Calculated properties

When Al3B4P5As2 (Imm2) ((010) biaxial strain, ε = -0.75%) is calculated with r2SCAN, the longest center-to-vertex distance in the Al coordination polyhedron is 2.371 Å and the ε⊥ (normal to the (010) plane) is 0.419 %. When ordered In0.6Al0.4P0.6Sb0.4 (Imm2) (uniaxial [100] strain of +0.5%) is calculated with r2SCAN, the longest center-to-vertex distance in the Al coordination polyhedron is 2.642 Å and the average transverse strain is -0.136 %. We ran r2SCAN on ZnAl2SnN4 (Pm) (+1% biaxial strain in the (001) plane) and found that its longest center-to-vertex distance in the Al coordination polyhedron is 2.016 Å and its ε⊥ (normal to the (001) plane) is -0.699 %. When Ta2Mn3Al (Cmmm) is calculated with PBEsol, the longest center-to-vertex distance in the Al coordination polyhedron is 3.031 Å. When Ag5Pd3Al (Imm2) ((010) biaxial strain, ε = +2.4%) is calculated with r2SCAN, the longest center-to-vertex distance in the Al coordination polyhedron is 2.996 Å and the ε⊥ (normal to the (010) plane) is -2.504 %. When Ag3Au5Al6 (Amm2) is calculated with r2SCAN, the longest center-to-vertex distance in the Al coordination polyhedron is 3.452 Å. When In2Ga3AlAs6 (C222) (+3% biaxial strain in the (001) plane) is calculated with HSE06, the longest center-to-vertex distance in the Al coordination polyhedron is 2.489 Å and the ε⊥ (normal to the (001) plane) is -2.874 %. We ran r2SCAN on IrRh5Al8 (P2/m) ((001) biaxial strain, ε = -0.75%) and found that its longest center-to-vertex distance in the Al coordination polyhedron is 3.107 Å and its ε⊥ (normal to the (001) plane) is 0.631 %.